Computed values

DFT-r2SCAN predicts that MgHf₄N₅ in Immm, no. 71 (lattice parameters set to MgTi₄N₅ values) has a Debye temperature Θ_D from the average sound velocity of 690.3 K. DFT-HSE06 gives chalcopyrite magnesium germanium diphosphide (at 1.5 GPa) a dilatation ΔV/V of -1.957 %. DFT-HSE06 predicts that Ta₂Cd in I4/mmm, no. 139 has a volume per atom of 19 A^3/atom. SevenNet-l3i5+D3(BJ) (machine-learned potential) predicts that HfS₂O₆ in P-3m1, no. 164 has a formation energy from the elements of -2.0 eV/atom.